First-principles data

Sc3Ni4P4 (space group Immm, No. 71); r2SCAN; imaginary part of the interband dielectric function at 0.5 eV 23; imaginary part of the interband dielectric function at 0.75 eV 24; imaginary part of the interband dielectric function at 1 eV 24; imaginary part of the interband dielectric function at 1.25 eV 19; imaginary part of the interband dielectric function at 1.5 eV 22; imaginary part of the interband dielectric function at 2 eV 21
BaCu8As4 (space group I4/m); r2SCAN; imaginary part of the interband dielectric function at 3 eV 14; imaginary part of the interband dielectric function at 5 eV 7.2
Sr6Au5Bi (space group Cmmm); r2SCAN; imaginary part of the interband dielectric function at 3 eV 5.9; imaginary part of the interband dielectric function at 5 eV 5.1
AgCuSn2Te4 (space group Fmm2); r2SCAN+rVV10; imaginary part of the interband dielectric function at 3 eV 9.4; imaginary part of the interband dielectric function at 5 eV 9.7
V4AuZnC2 (space group P-6m2); r2SCAN; imaginary part of the interband dielectric function at 0.5 eV 71; imaginary part of the interband dielectric function at 0.75 eV 55; imaginary part of the interband dielectric function at 1 eV 45; imaginary part of the interband dielectric function at 1.25 eV 33; imaginary part of the interband dielectric function at 1.5 eV 30; imaginary part of the interband dielectric function at 2 eV 30
Ni2RuRh5 (space group I4/mmm); r2SCAN; imaginary part of the interband dielectric function at 3 eV 17; imaginary part of the interband dielectric function at 5 eV 4.6
YSc3Rh4 (space group R-3m, No. 166); r2SCAN; imaginary part of the interband dielectric function at 3 eV 6.4; imaginary part of the interband dielectric function at 5 eV 12
LaY2P (space group R-3m, No. 166); r2SCAN+rVV10; imaginary part of the interband dielectric function at 3 eV 7.3; imaginary part of the interband dielectric function at 5 eV 4.7
Ta5WAs2 (space group Immm, No. 71); r2SCAN; imaginary part of the interband dielectric function at 3 eV 17; imaginary part of the interband dielectric function at 5 eV 14
CaCoGe2 (space group Cmcm, No. 63); r2SCAN; imaginary part of the interband dielectric function at 0.5 eV 41; imaginary part of the interband dielectric function at 0.75 eV 24; imaginary part of the interband dielectric function at 1 eV 29; imaginary part of the interband dielectric function at 1.25 eV 22; imaginary part of the interband dielectric function at 1.5 eV 17; imaginary part of the interband dielectric function at 2 eV 12
Y4ScIn5 (space group P4/mmm); r2SCAN; imaginary part of the interband dielectric function at 0.5 eV 24; imaginary part of the interband dielectric function at 0.75 eV 32; imaginary part of the interband dielectric function at 1 eV 38; imaginary part of the interband dielectric function at 1.25 eV 38; imaginary part of the interband dielectric function at 1.5 eV 32; imaginary part of the interband dielectric function at 2 eV 25
Y4IrGe3 (space group Pmm2, No. 25); r2SCAN; imaginary part of the interband dielectric function at 3 eV 13; imaginary part of the interband dielectric function at 5 eV 8.6
Ca4CuGa3 (space group Pmm2, No. 25); r2SCAN; imaginary part of the interband dielectric function at 3 eV 6.3; imaginary part of the interband dielectric function at 5 eV 5.3
W3Mo (space group Fm-3m, No. 225); r2SCAN; imaginary part of the interband dielectric function at 3 eV 22; imaginary part of the interband dielectric function at 5 eV 24
BaAu3Al2 (space group Cmcm, No. 63); r2SCAN; imaginary part of the interband dielectric function at 3 eV 12; imaginary part of the interband dielectric function at 5 eV 5.7
Au8In2Bi (space group P-1, No. 2); r2SCAN; imaginary part of the interband dielectric function at 0.5 eV 100; imaginary part of the interband dielectric function at 0.75 eV 67; imaginary part of the interband dielectric function at 1 eV 60; imaginary part of the interband dielectric function at 1.25 eV 48; imaginary part of the interband dielectric function at 1.5 eV 35; imaginary part of the interband dielectric function at 2 eV 18
Ba8RhPt2In (space group P2/m); r2SCAN; imaginary part of the interband dielectric function at 0.5 eV 24; imaginary part of the interband dielectric function at 0.75 eV 25; imaginary part of the interband dielectric function at 1 eV 20; imaginary part of the interband dielectric function at 1.25 eV 18; imaginary part of the interband dielectric function at 1.5 eV 18; imaginary part of the interband dielectric function at 2 eV 11
Sc6GeS5 (space group C2/m); r2SCAN; imaginary part of the interband dielectric function at 3 eV 6.6; imaginary part of the interband dielectric function at 5 eV 5.4
La2RuAu (space group Amm2, No. 38); r2SCAN; imaginary part of the interband dielectric function at 0.5 eV 28; imaginary part of the interband dielectric function at 0.75 eV 34; imaginary part of the interband dielectric function at 1 eV 44; imaginary part of the interband dielectric function at 1.25 eV 35; imaginary part of the interband dielectric function at 1.5 eV 26; imaginary part of the interband dielectric function at 2 eV 18
Y4Co3Ga16 (space group P4/mmm, No. 123); r2SCAN; imaginary part of the interband dielectric function at 0.5 eV 33; imaginary part of the interband dielectric function at 0.75 eV 32; imaginary part of the interband dielectric function at 1 eV 42; imaginary part of the interband dielectric function at 1.25 eV 38; imaginary part of the interband dielectric function at 1.5 eV 38; imaginary part of the interband dielectric function at 2 eV 30
Y5W2C7 (space group Cmmm, No. 65); r2SCAN; imaginary part of the interband dielectric function at 0.5 eV 25; imaginary part of the interband dielectric function at 0.75 eV 15; imaginary part of the interband dielectric function at 1 eV 16; imaginary part of the interband dielectric function at 1.25 eV 16; imaginary part of the interband dielectric function at 1.5 eV 15; imaginary part of the interband dielectric function at 2 eV 12
Sc2PdGa (space group Fm-3m); r2SCAN; imaginary part of the interband dielectric function at 3 eV 8.7; imaginary part of the interband dielectric function at 5 eV 13
thorium monosilicide (space group Pnma, No. 62); r2SCAN; imaginary part of the interband dielectric function at 0.5 eV 71; imaginary part of the interband dielectric function at 0.75 eV 55; imaginary part of the interband dielectric function at 1 eV 48; imaginary part of the interband dielectric function at 1.25 eV 36; imaginary part of the interband dielectric function at 1.5 eV 32; imaginary part of the interband dielectric function at 2 eV 21
Sr2CaPd4Bi3 (space group P-4m2); r2SCAN+rVV10; imaginary part of the interband dielectric function at 0.5 eV 51; imaginary part of the interband dielectric function at 0.75 eV 36; imaginary part of the interband dielectric function at 1 eV 19; imaginary part of the interband dielectric function at 1.25 eV 14; imaginary part of the interband dielectric function at 1.5 eV 17; imaginary part of the interband dielectric function at 2 eV 11
Ni3Si2 (space group Fdd2, No. 43); r2SCAN; imaginary part of the interband dielectric function at 0.5 eV 35; imaginary part of the interband dielectric function at 0.75 eV 47; imaginary part of the interband dielectric function at 1 eV 40; imaginary part of the interband dielectric function at 1.25 eV 31; imaginary part of the interband dielectric function at 1.5 eV 30; imaginary part of the interband dielectric function at 2 eV 21
TlSr(CO3)2 (space group C2/c); r2SCAN; imaginary part of the interband dielectric function at 0.5 eV 12; imaginary part of the interband dielectric function at 0.75 eV 3.9; imaginary part of the interband dielectric function at 1 eV 0.63; imaginary part of the interband dielectric function at 1.25 eV 0.20; imaginary part of the interband dielectric function at 1.5 eV 0.55; imaginary part of the interband dielectric function at 2 eV 1.6
CaLaC4 (space group C2/m, No. 12); r2SCAN; imaginary part of the interband dielectric function at 0.5 eV 3.2; imaginary part of the interband dielectric function at 0.75 eV 18; imaginary part of the interband dielectric function at 1 eV 4.1; imaginary part of the interband dielectric function at 1.25 eV 1.7; imaginary part of the interband dielectric function at 1.5 eV 0.90; imaginary part of the interband dielectric function at 2 eV 0.32
Mg3Rh4Si (space group R-3m, No. 166); r2SCAN; imaginary part of the interband dielectric function at 0.5 eV 47; imaginary part of the interband dielectric function at 0.75 eV 26; imaginary part of the interband dielectric function at 1 eV 22; imaginary part of the interband dielectric function at 1.25 eV 18; imaginary part of the interband dielectric function at 1.5 eV 17; imaginary part of the interband dielectric function at 2 eV 15
LaSbTe (space group P4/nmm, No. 129); r2SCAN+rVV10; imaginary part of the interband dielectric function at 0.5 eV 6.0; imaginary part of the interband dielectric function at 0.75 eV 8.3; imaginary part of the interband dielectric function at 1 eV 14; imaginary part of the interband dielectric function at 1.25 eV 7.7; imaginary part of the interband dielectric function at 1.5 eV 5.1; imaginary part of the interband dielectric function at 2 eV 3.8
CaZn4Si3 (space group P4/mmm, No. 123); r2SCAN; imaginary part of the interband dielectric function at 3 eV 27; imaginary part of the interband dielectric function at 5 eV 6.8
LaRh5Sb2 (space group Immm, No. 71); r2SCAN; imaginary part of the interband dielectric function at 0.5 eV 65; imaginary part of the interband dielectric function at 0.75 eV 38; imaginary part of the interband dielectric function at 1 eV 34; imaginary part of the interband dielectric function at 1.25 eV 38; imaginary part of the interband dielectric function at 1.5 eV 32; imaginary part of the interband dielectric function at 2 eV 25
YAu2Zn (space group Pnma); r2SCAN; imaginary part of the interband dielectric function at 0.5 eV 87; imaginary part of the interband dielectric function at 0.75 eV 52; imaginary part of the interband dielectric function at 1 eV 37; imaginary part of the interband dielectric function at 1.25 eV 26; imaginary part of the interband dielectric function at 1.5 eV 19; imaginary part of the interband dielectric function at 2 eV 15